First-principles data

At the PBEsol level, dhcp Al(0001) surface (16.6 Å thin film) shows a calculated electronic band gap of 0.00 eV. Experimentally, bulk Al (Fm-3m) has a band gap of 0 eV (a metal, no gap).
At the PBE level, CoCdSb4 (space group P21/c) shows an average distance d_avg from Co to the 6 nearest atoms of 2.567 Å.
According to r2SCAN, a neutral Ge_i center in Si2CGe (space group Pmm2) (32-atom supercell, elemental reference states) (remark: doubtful: it includes the strain energy of another functional's geometry) has a defect formation energy of 1.34 eV.
According to PBE, Ga3BP4 (space group P-43m) has a hardness (Vickers, empirical estimate) of 9.461 GPa, a polycrystalline longitudinal sound velocity of 6.693 km/s, a polycrystalline shear wave velocity of 4.008 km/s and a Debye temperature (elastic) of 501.0 K.
According to r2SCAN, a neutral Ge_Si center (site 1 of 7) in ordered Ge0.125Si0.875 (space group Pm) (32 atoms per supercell) has an average nearest-neighbor outward relaxation at the defect site of 0.035 Å and a maximum atomic displacement in the host lattice of 0.037 Å.
According to r²SCAN+rVV10, YSc2AlN4 (space group Pmm2) has an enthalpy of formation of -1.85 eV per atom.
At the vdW-DF level, YScInAlN4 (space group Pm) shows a calculated electronic band gap of 1.11 eV.
According to SevenNet-0 (machine-learned potential), a neutral Zr_Ti center in ordered Zr0.5Ti0.5N (space group P4/mmm) (in-plane strain: +1.5% biaxial, plane: (001), cell size: 32 atoms, μi = μi(pure element)) has a defect formation energy of -0.05 eV.
According to PBEsol, a (0001) film of NbSi2 (about 9 Å thick, with Ta for the outermost Nb) has an electronic density of states near the Fermi level (within about 0.2 eV) of 0.769 states/eV per atom.
According to PBE, an Al_Cr center in a sheet of GeCrTe3 (site fraction 1/6) has an ionization energy of 5.06 eV.
According to rev-vdW-DF2, ordered Sn0.5Ge0.5Se0.5Te0.5 (space group Pm) has a cell volume per atom of 27.8 Å³ per atom.
At the PBEsol level, a neutral Va_Si center in MgSiO3 perovskite (40 atoms per supercell) shows a net spin magnetization integrated over the cell of 4.001 μ_B and a largest atomic spin magnetic moment of 0.395 μ_B.
According to SevenNet-l3i5 (machine-learned potential), ThCo2Sn2 (space group P4/nmm) (remark: without LO-TO splitting) has a highest Γ-point phonon frequency of 256 cm⁻¹.
According to mBJ, KRb3Ni2O4 (space group Amm2) has a magnetic moment of 0.40 Bohr magnetons per atom.
At the SevenNet-l3i5 (machine-learned potential) level, the (110) surface of fluorite-type Al2Cu (space group Fm-3m) (4.0 Å film) shows a surface formation energy of 1.25 J/m^2.
According to PET-OMat-S (machine-learned potential), Si5C3Ge2 (space group I-4m2) has a second-order elastic constant C44 of 93.67 GPa, a Poisson's ratio (Hill) of 0.289 and a hardness (Vickers, empirical estimate) of 9.686 GPa.
According to r2SCAN, an O_N center in ReNCl4 (space group I4) (site fraction 1/4) has a net spin magnetization integrated over the cell of 0.998 μ_B and a largest atomic spin magnetic moment of 0.725 μ_B.
At the WC level, the (010) surface of In3PAsSb (space group Cm) (4.4 Å film) (remark: doubtful: it includes the strain energy of another functional's geometry) shows a surface formation energy of 0.46 J/m^2.
At the PBE level, AuCuSn2 (space group P-3m1) (remark: doubtful: it includes the strain energy of another functional's geometry) shows an enthalpy of formation of -0.06 eV per atom.
According to PBE, Ni2Si (space group Fm-3m) has a calculated electronic band gap of 0.00 eV. As measured, Ni2Si (Pnma) has a band gap of 0 eV (metallic, no gap).
At the rev-vdW-DF2 level, a neutral Mo_Se center (site 2 of 3) in ordered W0.25Mo0.75Se0.75Te1.25 (space group P3m1) (36 atoms per supercell) shows an average nearest-neighbor outward relaxation at the defect site of -0.085 Å and a maximum atomic displacement in the host lattice of 0.113 Å.
According to r2SCAN, a Fe_Ir center in A15 Ti3Ir (space group Pm-3n) (site fraction 1/8) has an electronic density of states near the Fermi level (within about 0.4 eV) of 1.251 states/eV per atom.
According to LDA, a B_Si center in zinc-blende SiC (site fraction 1/16) (remark: doubtful: it includes the strain energy of another functional's geometry) has a substitution energy of 2.43 eV.
At the LDA level, a 2D slab of rhombohedral Bi2Te3 (number of layers: 1) shows an ionization energy of 5.41 eV. In the lab, Bi2Te3 (R-3m) shows an ionisation energy of 5.3 eV (photoemission threshold).